Computed values

| crystal | space group | theory | remark | E_form [eV/atom] |
|---|---|---|---|---|
| RhCo4RuMoTa | Amm2 | GGA-PBEsol | - | -0.21 |
| AgNiCa2C | P4/mmm | HSE | - | -0.09 |
| La2AgAuGa4 | Amm2 | r²SCAN | - | -0.64 |
| ZnAgTi4 | P4/mmm | r2SCAN+SOC | doubtful: it includes the strain energy of another functional's geometry | -0.13 |